Simulation summary

Formula, Symmetry, Case, Method, Remark, Result
Ge2HfNi2Si2Zr, "Pmm2, #25", "(1,1) superlattice", MACE-MPA-0 (machine-learned potential), -, elastic Debye temperature θD 418.6 K
Li2SiTe3, Imm2, -, GGA-PBEsol, doubtful: the gap is so narrow that the bands may be crossed or inverted, calculated band-gap energy 0.12 eV
PdRuY, "Imma, #74", -, GGA-PBEsol, -, length of lattice vector a 5.023 angstrom; unit-cell edge length b 5.343 angstrom; lattice parameter c 7.891 angstrom; crystal density 9.296 g/cc; mean nearest-neighbour (NN) spacing 2.727 angstrom; average distance d_avg from Y to the 16 nearest atoms 3.153 angstrom
HNbS2, -, "two-dimensional crystal, parallel-stacked bilayer, S on top of S", HSE06+D3, -, calculated minimum direct energy gap 3.289 eV; bilayer binding energy 0.233 J m⁻²
Cu6InTi, "P21/m, #11", "(2,2) superlattice", r2SCAN meta-GGA, -, average DOS within approximately ±0.4 eV of the Fermi level 0.382 states/eV per atom
AlB2-type WB2, P6/mmm, -, PET-MAD-S 1.6 (machine-learned potential), -, formation energy per atom -0.07 eV per atom
Co2TaTi, "P4/mmm, #123", "(1,1) superlattice", MS-PBEl, -, average DOS within approximately ±0.4 eV of the Fermi level 0.724 states/eV per atom; near-EF spin polarization 66.11 %; largest local magnetic moment (spin contribution) 1.429 μ_B
InNbO4, "Cmcm, #63", -, B3LYP, -, calculated band-gap energy 5.24 eV